Calculated properties

Ag(100)/WSSe monolayer (Se side down) | r2SCAN+rVV10 | vacuum-level shift ΔE$_{vac}$ upon sheet adsorption 0.516 eV
Cl$_2$Pa$_2$Rb$_3$S$_5$ (space group No. 139) | r2SCAN+rVV10 | avg. Bader charge (Rb) 0.86 e | avg. Bader charge (Pa) 2.34 e | avg. Bader charge (S) -1.14 e | avg. Bader charge (Cl) -0.77 e
HfIr$_2$LaTa (space group No. 119), Ir-193 Mossbauer data | r2SCAN | quadrupole splitting ΔE$_Q$ of Ir -3.42 mm/s | iridium electric field gradient (V$_{zz}$) -21.7 ×10²¹ V/m² | asymmetry parameter of the electric field gradient at Ir 0.37
downeyite (O$_2$Se), holes in the valence band | r2SCAN + spin-orbit coupling | maximum power factor per unit relaxation time (PF/τ) at 900 K 38 ×10¹⁰ W/(m K² s)
melt-quenched amorphous Fe$_{80}$B$_{12}$Si$_8$ | r2SCAN (remark: a learned potential made the glass) | Young's modulus E 150.899 GPa
IrMn$_3$Nb$_2$ (space group No. 5) | r2SCAN | minimum Mn–Mn interatomic distance 2.42 Å | closest Mn–Ir contact distance 2.53 Å | closest Nb–Ir contact distance 2.82 Å
BBrN$_2$Sr$_2$ (space group No. 166), at 300 K | r2SCAN | median free path of the heat carriers 20 nm | median phonon group velocity (heat-carrying modes) 2.0 km s⁻¹ | median τ of heat-carrying phonons 9.7 ps
CaPtZn$_3$ (space group No. 63) | r2SCAN | platinum electric field gradient (V$_{zz}$) 9.24 ×10²¹ V/m² | asymmetry parameter of the electric field gradient at Pt 0.86
C$_{12}$H$_{20}$MnN$_6$O$_8$S$_2$ (space group No. 12) | r2SCAN + spin-orbit coupling | magneto-crystalline anisotropy energy density K$_{MCA}$ 0.0007 MJ/m³ | MAE 0.0023 meV per magnetic atom
AuRuZn$_2$ (space group No. 123) | r2SCAN | gold electric field gradient (V$_{zz}$) -22.6 ×10²¹ V/m² | asymmetry parameter of the electric field gradient at Au 0.00
CuCr3O8 (space group C2/m) | r2SCAN+U shifted to the HSE06 gap | calculated absorption onset energy minus bandgap 0.30 eV | threshold energy for direct absorption of 10 per micrometer 1.17 eV | direct absorption coefficient at 589 nm 15 per μm | limiting efficiency of a 0.5-micrometre-thick solar cell based on the direct absorption spectrum 18.8 %
AcFeN3 (space group C2/m) | r2SCAN + spin-orbit coupling | orbital contribution to the Fe magnetic moment with spins oriented along [−0.73 0.15 1] 0.036 Bohr magnetons | orbital contribution to the Fe magnetic moment with spins oriented along [0.64 −0.07 1] 0.045 Bohr magnetons
AmCeIn$_6$ (space group No. 123) | r2SCAN | partial DOS of Ce 5d states at E$_F$ per eV and Ce atom 0.54 | partial DOS of Ce 4f states at E$_F$ per eV and Ce atom 0.68 | partial DOS of Am 6d states at E$_F$ per eV and Am atom 0.50 | partial DOS of Am 5f states at E$_F$ per eV and Am atom 0.40 | partial DOS of In 5s states at E$_F$ per eV and In atom 0.064 | partial DOS of In 5p states at E$_F$ per eV and In atom 0.25
CdCu$_2$S$_2$SnTe$_2$ (space group No. 42) | HSE06 + spin-orbit coupling | relaxation-time-normalized electrical conductivity of the undoped crystal at 300 K 3.5e-05 ×10¹⁸ per Ω m s | relaxation-time-normalized electrical conductivity of the undoped crystal at 600 K 0.018 ×10¹⁸ per Ω m s | relaxation-time-normalized electrical conductivity of the undoped crystal at 900 K 0.20 ×10¹⁸ per Ω m s
Br$_8$LiTi$_2$ (space group No. 12) | HSE06 | calculated band gap E$_g$ 0.55 eV
BaGa$_4$O$_7$ (space group No. 31), Cl$_\text{O}$, site 4b at 0.13 0.72 0.86, in the growth that favours it most | r2SCAN with HSE06 band edges (remark: further charges may be stable) | E$_{form}$ (E$_F$ at midgap) -0.03 eV
RhPd15Cu4 (space group P4/mmm) | r2SCAN + spin-orbit coupling | rhodium orbital moment m$_{orb}$ for S ∥ c 0.101 Bohr magnetons | orbital contribution to the Rh magnetic moment with spins oriented along the a axis 0.117 Bohr magnetons
Br$_6$K$_2$RbV (space group No. 146) | r2SCAN + spin-orbit coupling | magneto-crystalline anisotropy energy density K$_{MCA}$ -0.16 MJ/m³ | MAE -0.35 meV per magnetic atom
SC16 AsGa, holes in the valence band | HSE06 + spin-orbit coupling | maximum power factor divided by relaxation time at 300 K with a Seebeck coefficient magnitude of at least 100 μV/K 3.3 ×10¹⁰ W/(m K² s) | maximum power factor divided by relaxation time at 600 K with a Seebeck coefficient magnitude of at least 100 μV/K 13 ×10¹⁰ W/(m K² s) | maximum power factor divided by relaxation time at 900 K with a Seebeck coefficient magnitude of at least 100 μV/K 29 ×10¹⁰ W/(m K² s)
BaO$_3$Zr (space group No. 140), Cl$_\text{O}$, site 4a at 0 0 0.25, in the growth that favours it most | r2SCAN with HSE06 band edges (remark: further charges may be stable) | E$_{form}$ (E$_F$ at midgap) 0.78 eV
LaSb$_2$Y$_2$ (space group No. 127) | r2SCAN+rVV10 | partial DOS of La 5d states at E$_F$ per eV and La atom 0.65 | partial DOS of La 4f states at E$_F$ per eV and La atom 0.049 | partial DOS of Y 4d states at E$_F$ per eV and Y atom 0.49 | partial DOS of Sb 5s states at E$_F$ per eV and Sb atom 0.003 | partial DOS of Sb 5p states at E$_F$ per eV and Sb atom 0.050
SiO$_2$(0001) (quartz structure)/Mo(110) interface | r2SCAN+rVV10 | interfacial distance 3.20 Å
Li$_4$O$_6$OsSn (space group No. 5) | r2SCAN | electron effective mass along b 5.7 m_0 | electron effective mass along [101] 7.3 m_0 | electron effective mass at 2° from [10$\bar{1}$] 13 m_0
HfZr3O8 (space group P1), Mn on Hf's site, in the growth that favours it most | r2SCAN with HSE06 band edges | formation energy at the VBM for charge state +3 -0.23 eV | formation energy at the VBM for charge state +2 -0.07 eV | formation energy at the VBM for charge state +1 0.27 eV | formation energy at the VBM for charge state 0 1.18 eV | formation energy at the VBM for charge state -1 3.52 eV | formation energy at the VBM for charge state -2 6.59 eV